Simulation summary

HSE06 gives Ar migration by the interstitial mechanism in theta-Al2O3 (space group C2/m) (path: the lowest for long-range travel along one line, charge 0) (remark: not checked against measurements) a lowest principal value of the saddle's elastic dipole less the ground state's orientation average (positive if it expands the crystal) of -5.8 eV, a middle principal value of the saddle's elastic dipole less the ground state's orientation average (positive if it expands the crystal) of -0.2 eV and a highest principal value of the saddle's elastic dipole less the ground state's orientation average (positive if it expands the crystal) of 7.2 eV.